Calculated properties

| Crystal | Space group | Functional | Remark | Result |
|---|---|---|---|---|
| monoclinic Cs3SmEr2Se6 | C2/m | HSE06 hybrid DFT | 4f levels left out | theoretical bandgap 2.6 eV |
| orthorhombic Zr3PdPt2Ga2Al | Amm2 | r2SCAN meta-GGA | - | plasma frequency 3.07 eV; rms electron group velocity at EF 5.24 ×10⁵ m/s; resistivity–mean free path product (ρλ) 27.7 ×10⁻¹⁶ Ω m²; ħω_p,min 0.85 eV; max. plasma freq. 5.16 eV; figure of merit ρλ along the optimal transport axis 9.82 ×10⁻¹⁶ Ω m² |
| tetragonal Ti2TaNi9 | P4/mmm | r2SCAN meta-GGA | - | ε2^inter(0.5 eV) 3.9; ε2^inter(0.75 eV) 9.1; ε2^inter(1 eV) 13; ε2^inter(1.25 eV) 35; ε2^inter(1.5 eV) 43; ε2^inter(2 eV) 56 |
| tetragonal LaZn3Ga4 | P4/mmm | r2SCAN meta-GGA | - | ε2^inter(3 eV) 19; ε2^inter(5 eV) 4.7 |